DFT results

SrCa$_{5}$O$_{6}$ (No. 12), (131) slab, SrCa$_{5}$O$_{6}$-terminated, with SrCa$_{5}$O$_{6}$ beneath
functional: r2SCAN meta-GGA
filled surface states above valence top: 0.14 eV
empty surface states below conduction bottom: 0.60 eV
tensile surface stress averaged over directions: 2.0 N/m

Na3CoO3 (P-1), (11-2) surface, ending in Na over O
functional: r²SCAN+U
filled surface states above valence top: 0.34 eV
tensile surface stress averaged over directions: 0.3 N/m